Calculated properties

Formula  Space group  System  Theory  Remark  Result
Y6Pd2Zn  Immm  neutral Zn vacancy  r²SCAN  -  vacancy-induced change in total magnetic moment 0.00 Bohr magnetons
tetragonal AuPd2Mg  I4/mmm  -  r²SCAN with the RPA's correction  -  RPA-corrected average energy of a set of vacancies 1.48 eV
orthorhombic Ni2Gd7Te2(011) surface  Imm2  -  r²SCAN  on the first side of (011), next to Gd  dissociation barrier of adsorbed H2 (r2SCAN) 0.04 eV; transition-state (TS) energy for H2 splitting at the r2SCAN level -0.07 eV
tetragonal lithium gallium selenide (LiGaSe2)  I-42d  -  r²SCAN+rVV10  -  net spin moment 0.00 μ_B/atom
tetragonal Al4Ag8Sr(100) surface  I4/mmm  -  r²SCAN  on the SrAg4 side of (100), next to Ag  dissociation barrier of adsorbed H2 (r2SCAN) 0.34 eV; r2SCAN E_act for surface dissociation of H2 (gas-phase initial state) 0.268 eV; transition-state (TS) energy for H2 splitting at the r2SCAN level 0.27 eV
orthorhombic potassium tin tribromide (KSnBr3)  Pnma  -  r²SCAN+rVV10  -  formation enthalpy -1.31 eV/atom
tetragonal Zr4HfN4  I4/m  -  PBEsol  -  volume per atom 13.1 Å³ per atom
tetragonal Al2SiTe  I-42d  N_i  the study of a defect (r²SCAN, against HSE06's band edges)  -  defect formation energy for a midgap Fermi level, minimized over the allowed atomic chemical potentials 3.33 eV; ΔEf of the interstitial (EF at mid-gap, μ of the pure element) 0.07 eV